First-principles data

compound  symmetry  case  method  remark  result
AtCl3  Cmc2_1  -  r2SCAN+D3(BJ)  without LO-TO splitting  highest Γ-point phonon frequency 322 cm-1
Al4SeS3  Cm  -  r2SCAN+D3(BJ)  -  crystallographic density D_x 2.598 g/cm³; average nearest-neighbor distance 2.328 Å; a-axis lattice constant 16.13 Å; lattice parameter b 3.616 Å; lattice parameter c 6.257 Å; angle between the a and c axes of the conventional cell 97.38 degrees
Li2NaSbBr6  R-3  -  PBEsol+D3(BJ)  -  theoretical direct gap E_g,dir 3.064 eV
Ba2SrWO6  I4/m  -  DFT (r2SCAN)  -  crystallographic density D_x 6.713 g/cm³; average nearest-neighbor distance 2.148 Å; a-axis lattice constant 6.036 Å; lattice parameter c 8.720 Å; average Sr-site bond length (6 nearest neighbors) 2.431 Å
GaInZnSe3Te  P1  -  DFT-PBEsol  -  Θ_D (elastic) 211.8 K
TiAgCu2  Fm-3m  -  DFT-PBEsol  -  formation energy -0.02 eV/atom
AlGaAs2  P2_1/m  in the unit cell of GaAlP2  DFT (LDA)  doubtful: the gap is so narrow that the bands may be crossed or inverted  theoretical direct gap E_g,dir 0.435 eV
SiSn  Fmmm  +1.6% isotropic strain within the (010) plane  hybrid DFT (HSE06)  -  theoretical electronic band gap 0.00 eV
Ni3FeS4  P-43m  -  DFT-PBEsol  -  formation energy -0.51 eV/atom
NbFeF6  Fm-3m  +1% isotropic strain within the (001) plane  PET-OMat-S (machine-learned potential)  without LO-TO splitting  highest Γ-point phonon frequency 613 cm-1
Ba4TeSe3  R-3m  -  DFT (r2SCAN)  -  static dielectric constant κ 12.2
MgBi4O8  P-1  +2% biaxial strain in the (001) plane, other dimensions held  PET-OMAD-S+D3(BJ) (machine-learned potential)  -  energy difference ΔE with respect to the unstrained lattice 8.324 meV per atom; mean in-plane stress (negative in compression) 4.309 GPa
YTiN2  C2/m  -  DFT (r2SCAN)  -  mean atomic volume 11.7 A^3/atom
Mo2Ta3  R-3m  -  r2SCAN+SOC  -  mean atomic volume 16.9 A^3/atom
ZnFr2F5  P4/mmm  +1% [110] uniaxial strain  hybrid DFT (HSE06)  -  theoretical electronic band gap 0.00 eV
LaRu2GeAs  I4mm  -  r2SCAN+SOC  -  theoretical electronic band gap 0.00 eV